Calculated properties

When a slab model of the (110) surface of Ca2PdAu (around 10 Å in thickness) is calculated with optB88-vdW, the theoretical band gap is 0.00 eV.
When Au3Cu3Ga(10-10) (space group P6_3/m, hexagonal) (thickness t = 12.5 Å) is calculated with vdW-DF-cx, the density of states within about 0.2 eV of the Fermi level is 0.302 states/eV per atom.